Compound & Case & Method & Result \\
\hline
titanium-doped rocksalt ZnO, dopant site fraction 4.17%, compensating cation-vacancy site fraction 4.17% & fully relaxed, single Zn$_{44}$Ti$_2$O$_{48}$ SQS & r²SCAN+rVV10 & average Bader charge per Ti atom 2.30 e; average Bader charge per Zn atom 1.34 e; average Bader charge per O atom -1.32 e \\
Hf$_{0.75}$Zr$_{0.25}$O$_2$ in the antipolar Pbca structure with a cation-site Ti doping level of 6.25% & fully relaxed, single Hf$_{23}$Zr$_7$Ti$_2$O$_{64}$ SQS & r²SCAN+rVV10 & average Bader charge per Ti atom 2.36 e; average Bader charge per Hf atom 2.73 e; average Bader charge per Zr atom 2.69 e; average Bader charge per O atom -1.35 e \\